According to DFT (r2SCAN), a (110)-oriented surface of cubic Mn2CoAl (F-43m, cubic) has an oxygen adsorption energy calculated with the r²SCAN functional of -1.37 eV, a carbon adsorption energy calculated with the r²SCAN functional of 1.85 eV and an E_ads(C) − E_ads(O) (r2SCAN) of 3.224 eV.